formula & system & method & remark & indium 3d core-level binding energy minus its mean value in the film without defects [eV] \\
\hline
amorphous InGaZnO4 quenched at 3 K/ps & In atom (with a share of the trapped electrons; neighbours O at 2.14, 2.29 and 2.37 Å; H at 2.16 Å; nearest metal In at 2.96 Å; 1.62 Å from the defect) at an O vacancy holding one H (charge -1; as H on metal; the missing O was bonded to 3 In; nearest metals In at 1.6 Å, In at 2.1 Å, In at 2.2 Å, Ga at 2.9 Å and Ga at 3.5 Å) & HSE06 ΔSCF on r2SCAN geometries & not checked against measurements; a learned potential made the glass; metals trap two of the electrons, and in HSE06 such forms are almost never as stable as charge +1; without the cell's charged background, about 0.2 eV higher per unit of positive charge & -0.39 \\